DFT results

With ωB97M-V//ωB97X-D3(BJ), we obtain for gaseous HfCl2(NMe2)2 (name: dichlorobis(dimethylamido)hafnium) a Hf 5d share of the extra electron's orbital in the relaxed anion of 67 %, a Hf 6s share of the extra electron's orbital in the relaxed anion of 18 %, a Cl 3p share of the extra electron's orbital in the relaxed anion of 5 %, a share of the extra electron's orbital in the relaxed anion that lies outside the free atoms' occupied shells of 6 % and a root-mean-square radius of the extra electron's orbital in the relaxed anion of 1.9 Å.
With ωB97M-V//ωB97X-D3(BJ), we obtain for gaseous HfCl(OEt) (name: chloro(ethoxo)hafnium) a Hf 5d share of the extra electron's orbital in the relaxed anion of 94 %, a share of the extra electron's orbital in the relaxed anion that lies outside the free atoms' occupied shells of 5 % and a root-mean-square radius of the extra electron's orbital in the relaxed anion of 1.6 Å.
Calculations on gaseous HfF3(NMe2) (name: (dimethylamido)trifluorohafnium) with ωB97M-V//ωB97X-D3(BJ) yield a Hf 5d share of the extra electron's orbital in the relaxed anion of 44 %, a Hf 6s share of the extra electron's orbital in the relaxed anion of 39 %, a share of the extra electron's orbital in the relaxed anion that lies outside the free atoms' occupied shells of 10 % and a root-mean-square radius of the extra electron's orbital in the relaxed anion of 1.9 Å.
Calculations on gaseous HfCl4(NHMe2) (name: tetrachloro(dimethylamine)hafnium) with ωB97M-V//ωB97X-D3(BJ) yield a Hf 5d share of the extra electron's orbital in the relaxed anion of 64 %, a Hf 6s share of the extra electron's orbital in the relaxed anion of 13 %, a Cl 3p share of the extra electron's orbital in the relaxed anion of 10 %, a share of the extra electron's orbital in the relaxed anion that lies outside the free atoms' occupied shells of 12 % and a root-mean-square radius of the extra electron's orbital in the relaxed anion of 1.8 Å.
Calculations on gaseous HfMe3 (name: trimethylhafnium) with ωB97M-V//ωB97X-D3(BJ) yield a Hf 5d share of the extra electron's orbital in the relaxed anion of 53 %, a Hf 6s share of the extra electron's orbital in the relaxed anion of 30 %, a share of the extra electron's orbital in the relaxed anion that lies outside the free atoms' occupied shells of 10 % and a root-mean-square radius of the extra electron's orbital in the relaxed anion of 2.5 Å.
Calculations on gaseous HfCl2(NH2) (name: amidodichlorohafnium) with ωB97M-V//ωB97X-D3(BJ) yield a Hf 5d share of the extra electron's orbital in the relaxed anion of 49 %, a Hf 6s share of the extra electron's orbital in the relaxed anion of 42 %, a share of the extra electron's orbital in the relaxed anion that lies outside the free atoms' occupied shells of 6 % and a root-mean-square radius of the extra electron's orbital in the relaxed anion of 2.1 Å.
Calculations on gaseous Hf(SiH3)4 (name: tetrakis(silyl)hafnium) with ωB97M-V//ωB97X-D3(BJ) yield a Hf 5d share of the extra electron's orbital in the relaxed anion of 85 %, a H 1s share of the extra electron's orbital in the relaxed anion of 8 %, a share of the extra electron's orbital in the relaxed anion that lies outside the free atoms' occupied shells of 7 % and a root-mean-square radius of the extra electron's orbital in the relaxed anion of 1.8 Å.
With ωB97M-V//ωB97X-D3(BJ), we obtain for gaseous HfBr4 (name: hafnium tetrabromide) a Hf 5d share of the extra electron's orbital in the relaxed anion of 62 %, a Hf 6s share of the extra electron's orbital in the relaxed anion of 14 %, a Br 4p share of the extra electron's orbital in the relaxed anion of 13 %, a share of the extra electron's orbital in the relaxed anion that lies outside the free atoms' occupied shells of 10 % and a root-mean-square radius of the extra electron's orbital in the relaxed anion of 1.8 Å.